DFT results

DD-RSH-CAM with spin-orbit coupling predicts that ordered Mg0.5Cd0.5S (F-43m) has a calculated excess of the least direct gap over the band gap by DD-RSH-CAM of 0.00 eV.

DFT (r2SCAN) predicts that TaV6Ge6 (P6/mmm) has a formation energy of -0.35 eV per atom.

DFT (r2SCAN) gives Li3Fe3Te2O12 (P2) a density of 5.11 g/cm³, an energy above competing phases of 35 meV/atom and a cohesive energy of 4.46 eV/atom.

DFT-PBE predicts that Fe2(PO4)F3 (Ima2) has a formation energy of -1.94 eV per atom.

DFT (r2SCAN) gives Fe2In2Cr7S16 (Pm) a volume of 19.2 Å³ per atom.

DFT (r2SCAN) predicts that YRe2B2 (Fddd) (spin-restricted) has a bulk modulus of 203 GPa.

r²SCAN+rVV10 gives LiCu3Se3 (R-3m) a magnetic moment of 0.00 μB per atom.

r²SCAN+rVV10 gives Cs3TeBr (Cmcm) a magnetic moment of 0.00 μB per atom.

r²SCAN+U gives NiMn(HF2)2F2 (P21/c) a formation energy of -2.19 eV per atom.

r²SCAN+rVV10 predicts that 1T-hafnium(IV) telluride has a bulk modulus of 28 GPa.

DFT-PBE predicts that θ-TaN (P-6m2) has a formation energy of -1.13 eV per atom. Measurements on TaN (phase not stated) find a formation enthalpy of -252.3 kJ/mol (298 K).

r²SCAN+U predicts that La2CoRuO6 (R-3) has a volume of 12.4 Å³ per atom.

DFT-PBE predicts that cubic double perovskite Sr2AlSbO6 has a volume of 12.1 Å³ per atom.

DFT-PBEsol predicts that Ag3Sb (I4/mmm) has a formation energy of 0.05 eV per atom. Experimentally, Ag3Sb (phase not stated) has a formation enthalpy of -23 kJ/mol, or -0.0596 eV/atom (298 K).

DFT (r2SCAN) predicts that NaCuNb2S4 (P-6m2) has a density of 4.84 g/cm³, an energy above competing phases of 47 meV/atom, a cohesive energy of 4.89 eV/atom and a states at Fermi level of 0.05 per eV per atom.

DFT (r2SCAN) gives CePtGe (I41md) (remark: the magnetic order is undecided) a largest atomic moment of 0.92 μB, a magnetisation of 0.17 T, a size of the spin polarisation at Fermi level of 44 % and a lead of parallel spins over the best other order of 1 meV per magnetic atom.